Calculated properties

Calculations on the isolated neutral In–I diatomic system (lowest electronic state found, head-on collision, vs. center-of-mass energy) with scalar-relativistic CCSD(T) (remark: not checked against measurements) yield a minimum internuclear distance at a collision energy of 1 eV of 2.055 Å, a minimum internuclear distance at a collision energy of 3 eV of 1.970 Å, a minimum internuclear distance at a collision energy of 10 eV of 1.788 Å, a minimum internuclear distance at a collision energy of 30 eV of 1.546 Å, a minimum internuclear distance at a collision energy of 100 eV of 1.252 Å and a minimum internuclear distance at a collision energy of 300 eV of 1.002 Å.
With scalar-relativistic r2SCAN, we obtain for an isolated pair of neutral S and V atoms (lowest electronic state found, head-on collision, by centre-of-mass energy) (remark: not checked against measurements; r2SCAN's free V atom has a configuration that isn't the lowest in CCSD(T)) a minimum internuclear distance at a collision energy of 1 eV of 1.557 Å, a minimum internuclear distance at a collision energy of 3 eV of 1.503 Å, a minimum internuclear distance at a collision energy of 10 eV of 1.371 Å, a minimum internuclear distance at a collision energy of 30 eV of 1.172 Å and a minimum internuclear distance at a collision energy of 100 eV of 0.914 Å.